{"compound": "the reaction Mo(EtCp)2* + O* → Mo(EtCp)* + cyclo[C(CH2CH3)(O)CHCHCHCH]* on Mo(110)", "method": "RPBE//rev-vdW-DF2", "remark": "this method puts whole depositions too far uphill", "ΔE of reaction with adsorbates at infinite separation [eV]": 1.75}
{"compound": "gaseous W(CF3)Cl5⁺", "system": "doublet, cation of: pentachloro(trifluoromethyl)tungsten", "method": "ωB97X-D3(BJ)", "largest Cl–W–Cl bond angle [°]": 156}
{"compound": "face-centered cubic Co", "system": "substitutional Au atom (Au_Co)", "method": "RPBE", "remark": "this method missed its lab check", "isotropic elastic dipole (positive for lattice expansion) [eV]": 9.0}
{"compound": "m-ZrO2", "system": "Re replacing Zr (Re_Zr), net spin 2 μB at charge +1 and 3 μB at charge 0", "method": "HISS", "configuration coordinate displacement ΔQ for the +1/0 transition [amu^½ Å]": 4.17, "maximum atomic displacement between charge states +1 and 0 [Å]": 0.44}